Formula	Symmetry	Case	Theory	Result
SrBiMnO4	#5	-	PBE+U	unit-cell parameter a 11.49 Å; b lattice parameter 5.801 Å; lattice parameter c 7.190 Å; β (conventional cell) 118.6 °
Ti3MoN2	#44	+0.75% strain applied along the [010] axis	r²SCAN	unit-cell parameter a 4.148 Å; b lattice parameter 4.211 Å; lattice parameter c 8.603 Å; density 5.914 g/cm³; average distance from each atom to its closest neighbor 2.025 Å; d_min(N–first shell) 1.980 Å